Simulation summary

When HfTi2Pt4Sb4 [I-42m, no. 121] is calculated with PET-MAD-S 1.6 (machine-learned potential), the elastic stiffness coefficient c44 is 45.01 GPa, the Poisson's ratio ν_H in the Hill approximation is 0.354, the polycrystalline longitudinal sound velocity is 3.779 km s⁻¹, the shear sound speed (polycrystalline) is 1.798 km s⁻¹ and the Debye temperature Θ_D from the average sound velocity is 214.1 K.

When EuRhGa [P4/nmm, no. 129] is calculated with LDA+U, the mean density of states in a window of roughly ±0.2 eV centred on E_F is 0.446 states/eV per atom, the spin polarization near the Fermi level is 41.08 % and the largest atomic spin magnetic moment is 6.756 Bohr magnetons.

When Sc3AlN4 [Pm-3m, no. 221] (-0.75% uniaxial strain along [001]) is calculated with r2SCAN meta-GGA, the volume is 10.8 Å3/atom.

When Be3Zn5S7Se [P3m1] is calculated with r2SCAN meta-GGA, the hole eff. mass (directional harmonic avg.) is 0.462 m0.

We ran AM05 on Ag2H6N2IBr [Pm, no. 6] and found that its calculated direct gap E_g,dir is 2.260 eV.

When Hf2Ge2SeS [P4mm, no. 99] is calculated with r²SCAN+SOC, the volume is 18.1 Å3/atom.

We ran DFT (PBEsol) on FrCs2I3F6 [C2/m] and found that its volume is 26.8 Å3/atom.

When In4GaAsBi4 [R3m, no. 160] is calculated with r2SCAN meta-GGA, the volume is 35.2 Å3/atom.

When SrMgZn2F8 [Cmmm] (+1.6% biaxial strain in the (001) plane) is calculated with HSE06 hybrid DFT, the calculated direct gap E_g,dir is 7.274 eV.

When YRuIr [Imma, no. 74] (+3% biaxial strain in the (001) plane) is calculated with DFT-LDA, the mean density of states in a window of roughly ±0.2 eV centred on E_F is 1.059 states/eV per atom.

When Na2Be2AsP [Imma] is calculated with r2SCAN meta-GGA, the average distance from As to its 4 nearest neighbors is 2.362 Å.

We ran PET-OMat-S (machine-learned potential) on M'-type lutetium tantalate (+1.2% biaxial strain in the (100) plane) and found that its strain energy per atom is 2.017 meV atom⁻¹ and its direction-averaged in-plane stress σ_ip (positive for tension) is 2.101 GPa.

When TiRh2Zn [Fm-3m, no. 225] is calculated with r2SCAN meta-GGA, the ρ(300 K) is 12.6 μΩ·cm.

We ran HSE06 hybrid DFT on Mg4BiSbN6 [Cm, no. 8] and found that its calculated electronic band gap is 2.03 eV.

When CeZn2GaAl [Imm2, no. 44] is calculated with DFT (PBEsol), the volume is 18.3 Å3/atom.

We ran Stillinger-Weber (force field) on Hg3Zn3S2Te4 [P3m1, no. 156] and found that its Hill-averaged shear modulus G_H is 18.65 GPa, its Young's modulus (Voigt–Reuss–Hill average) is 50.39 GPa, its elastic stiffness coefficient c11 is 78.35 GPa, its elastic stiffness coefficient c12 is 44.84 GPa, its elastic stiffness coefficient c13 is 42.51 GPa and its elastic stiffness coefficient c33 is 92.43 GPa.

We ran vdW-DF-cx on Sc2IrAg [P4/mmm, no. 123] (remark: doubtful: it includes the strain energy of another functional's geometry) and found that its heat of formation is -0.71 eV per atom.

We ran LDA (VWN) on EuZn2GaSi [I4mm] and found that its mean density of states in a window of roughly ±0.2 eV centred on E_F is 0.654 states/eV per atom, its spin polarization near the Fermi level is 68.29 % and its largest atomic spin magnetic moment is 6.650 Bohr magnetons.

We ran DFT-LDA on Ni5Al3 [Cmmm, no. 65] and found that its volume is 11.0 Å3/atom.

We ran vdW-DF-C09 on Mg2CdZnSeS3 [Cm] and found that its volume is 23.5 Å3/atom.

When Sr2CN2BrI [Cm, no. 8] is calculated with HSE06 hybrid DFT, the calculated direct gap E_g,dir is 5.376 eV.

When Bi4Sb2S3 [P-3m1] (+2.25% biaxial strain in the (0001) plane, other dimensions held) is calculated with HSE06+D3 (remark: without LO-TO splitting), the highest Γ-point phonon frequency is 218 cm⁻¹.

When MgBe3Se4 [P-43m] is calculated with r2SCAN meta-GGA, the electron effective mass m* is 0.40 m0.

When Mg4SbPN6 [Cm, no. 8] is calculated with rVV10, the hole eff. mass (directional harmonic avg.) is 1.420 m0.

We ran MACE-MPA-0 (machine-learned potential) on TiZrCu2 [P4mm, no. 99] and found that its volume is 16.0 Å3/atom.

We ran GFN1-xTB (tight binding) on SiGe [R3, no. 146] (at 2.5 GPa) and found that its mean density of states in a window of roughly ±0.2 eV centred on E_F is 0.115 states/eV per atom.

We ran DFT-LDA on CdZn2Te3 [Cc, no. 9] (+1.5% biaxial strain in the (001) plane) and found that its volume is 30.0 Å3/atom.

When InAl2BAs4 [P3m1, no. 156] is calculated with DFT (PBEsol), the elastic stiffness coefficient c44 is 29.91 GPa, the Poisson's ratio ν_H in the Hill approximation is 0.292, the Vickers hardness predicted by an empirical model is 5.297 GPa, the polycrystalline longitudinal sound velocity is 5.109 km s⁻¹, the shear sound speed (polycrystalline) is 2.770 km s⁻¹ and the Debye temperature Θ_D from the average sound velocity is 329.6 K.

We ran SevenNet-l3i5 (machine-learned potential) on Mo3Rh2Pt [P3m1] and found that its volume is 15.3 Å3/atom.

When Cu2HgBrCl2I [P1] (+0.8% biaxial strain in the (001) plane) is calculated with GFN1-xTB (tight binding), the frequency of the lowest Γ-point optical mode (negative values denote imaginary frequencies) is 47.50 cm⁻¹.

We ran r²SCAN+D3(BJ) on LuAlBr5Cl [P1, no. 1] (remark: doubtful) and found that its electron effective mass m* is 0.80 m0.

We ran r²SCAN+D3(BJ)-ATM on YCuRh2C [P4/mmm, no. 123] and found that its volume is 14.1 Å3/atom.